First-principles data

We ran r²SCAN with HSE06 band edges on a Pd-for-Al substitution (Pd_Al) in ScAl7N8 (space group Cm) (an ordered alloy, on the 2a site with 4 N neighbours at a mean 1.91 Å) (remark: less sure for a partly filled d or f shell; the host's gap may be too narrow) and found that its ε(−/2−) − Ev is 3.40 eV and its Ec − ε(−/2−) is 1.95 eV.
We ran DD-r²SCAN on a N–C defect pair (N_Si–C_i) in Si (net spin 0 μB at charge +1 and 1 μB at charge 0) and found that its ε(+/0) − Ev is 0.36 eV and its Ec − ε(+/0) is 0.79 eV.
When a vacancy–H defect pair (V_As–H_i) in GaAs (net spin 1 μB at charge -1 and 0 μB at charge -2) is calculated with HISS (remark: one charge is never the lowest (negative U); the same atoms are lower as another defect; this method missed its lab check), the ε(−/2−) − Ev is 1.23 eV and the Ec − ε(−/2−) is 0.49 eV.
When a Mg–H defect pair (Mg_Hf–H_i) in HfZrO4 (space group Pc) (net spin 1 μB at charge +2 and 0 μB at charge +1, in a metastable form at charge +1) is calculated with HISS (remark: the host itself traps this carrier about as well; this method missed its lab check), the ε(2+/+) − Ev is 1.11 eV and the Ec − ε(2+/+) is 5.39 eV.
When a Bi-for-Zn substitution (Bi_Zn) in ZnTe (in its lowest form at each charge) is calculated with HSE06 (remark: not checked against measurements), the ε(+/0) − Ev is 1.57 eV, the linear pressure coefficient of ε(+1/0) − E_VBM is -26 meV/GPa and the d[EC − ε(+1/0)]/dP is 135 meV/GPa.
We ran HSE06 on a Ti-for-Mg substitution (Ti_Mg) in MgO (net spin 0 μB at charge +2 and 1 μB at charge +1) and found that its ε(2+/+) − Ev is 3.07 eV and its Ec − ε(2+/+) is 3.47 eV.
When an Al–vacancy defect pair (Al_Zn–V_Zn) in InGaZnO4 (space group P2/m) (with its cations ordered, net spin 1 μB at charge 0 and 0 μB at charge -1) is calculated with DD-r²SCAN (remark: one charge is never the lowest (negative U)), the ε(0/−) − Ev is 1.51 eV and the Ec − ε(0/−) is 2.57 eV.
We ran dielectric-dependent range-separated hybrid r²SCAN on NO on P's site in free-standing monolayer phosphorene (remark: such values missed their lab check) and found that its ε(0/−) − Ev is 2.16 eV, its Ec − ε(0/−) is -0.01 eV and its charge-state transition energy E(0/-1) on the absolute vacuum scale is -3.60 eV.